Calculated properties

When intermetallic Sr2NiAu3Zn4 (#38) is calculated with DFT-r2SCAN, the average distance from Ni to its 5 nearest neighbors is 2.431 Å. When the strontium nickel silver silicide Sr2NiAgSi6 (#38) is calculated with DFT-r2SCAN, the average distance from Ni to its 5 nearest neighbors is 2.311 Å.